Within r2SCAN+rVV10, La4SiSb2 (space group I-42d) is found to have a minimum La–Si interatomic distance of 3.04 Å and a minimum La–Sb interatomic distance of 3.21 Å. Ti5Co2Zn4 (space group Pbam) was studied in r²SCAN, where its minimum Ti–Co interatomic distance equals 2.38 Å, its minimum Co–Zn interatomic distance equals 2.59 Å and its minimum Ti–Zn interatomic distance equals 2.74 Å. TaPd<sub>6</sub>Au (space group No. 123) was studied in r²SCAN, where its closest Pd–Pd contact distance equals 2.73 Å, its minimum Ta–Pd interatomic distance equals 2.73 Å and its minimum Pd–Au interatomic distance equals 2.79 Å. Within r²SCAN, Sr<sub>4</sub>Rh<sub>2</sub>TiO<sub>9</sub> (space group No. 150) is found to have a minimum Ti–O interatomic distance of 1.96 Å, a minimum Rh–O interatomic distance of 2.01 Å and a minimum Sr–O interatomic distance of 2.39 Å. Within r2SCAN+U, SrCuP<sub>2</sub>O<sub>7</sub> (space group No. 14) is found to have a minimum P–O interatomic distance of 1.51 Å, a minimum Cu–O interatomic distance of 1.92 Å and a minimum Sr–O interatomic distance of 2.50 Å. La<sub>3</sub>Zn<sub>3</sub>Sn<sub>2</sub> (space group No. 63) was studied in r²SCAN, where its closest Zn–Zn contact distance equals 2.37 Å, its minimum Zn–Sn interatomic distance equals 2.66 Å, its minimum La–Zn interatomic distance equals 3.19 Å and its minimum La–Sn interatomic distance equals 3.33 Å. BaMgSn (space group No. 62) was studied in r²SCAN, where its minimum Mg–Sn interatomic distance equals 3.03 Å and its minimum Ba–Mg interatomic distance equals 3.56 Å. HfTa<sub>2</sub>Ru<sub>3</sub> (space group No. 65) was studied in r²SCAN, where its minimum Ta–Ru interatomic distance equals 2.71 Å and its minimum Hf–Ru interatomic distance equals 2.76 Å. Within r2SCAN+U+rVV10, CuRhF<sub>5</sub> (space group No. 15) is found to have a minimum Cu–F interatomic distance of 1.91 Å and a minimum Rh–F interatomic distance of 1.97 Å. Within r²SCAN, Sc5RhAl4 (space group P4/mmm) is found to have a minimum Sc–Rh interatomic distance of 2.80 Å and a minimum Sc–Al interatomic distance of 2.91 Å. CoFe(PO<sub>4</sub>)F (space group No. 9) was studied in r2SCAN+U, where its minimum P–O interatomic distance equals 1.53 Å, its minimum Fe–F interatomic distance equals 2.02 Å, its minimum Fe–O interatomic distance equals 2.02 Å, its minimum Co–F interatomic distance equals 2.06 Å and its minimum Co–O interatomic distance equals 2.07 Å. CsRb<sub>2</sub>MgCl<sub>5</sub> (space group No. 71) was studied in r2SCAN+rVV10, where its minimum Mg–Cl interatomic distance equals 2.47 Å, its minimum Rb–Cl interatomic distance equals 3.18 Å and its minimum Cs–Cl interatomic distance equals 3.64 Å.